DFT results

When LiTi₂C (space group R3m, No. 160) is calculated with DFT (PBEsol), the formation energy from the elements is -0.4 eV/atom.
When K₂AlO₂F (space group P-3m1, No. 164) is calculated with r²SCAN+rVV10 (remark: doubtful: it includes the strain energy of another functional's geometry), the formation energy from the elements is -2.7 eV/atom.
When Hg3SbS4 (space group P-43m) is calculated with LDA+SOC (remark: doubtful: it includes the strain energy of another functional's geometry), the formation energy from the elements is 0.0 eV/atom.
When Ta2WTi (space group Fm-3m) is calculated with rMS-RPBEl, the formation energy from the elements is 0.0 eV/atom.
We ran DFT-LDA on Sc₇AlN₈ (space group I4/mmm, No. 139) (remark: doubtful: it includes the strain energy of another functional's geometry) and found that its formation energy from the elements is -2.3 eV/atom.
We ran DFT-LDA on TaMoN (space group P4/nmm, No. 129) and found that its formation energy from the elements is -1.1 eV/atom.
We ran SevenNet-l3i5 (machine-learned potential) on TiNb5 (space group Cmmm) (remark: doubtful: it relaxed to a cell whose proportions differ from the given one's by over 8%) and found that its formation energy from the elements is 0.0 eV/atom.
When Al₂Ga₂GeSb₂Te (space group C2, No. 5) is calculated with hybrid DFT (HSE06), the formation energy from the elements is -0.3 eV/atom.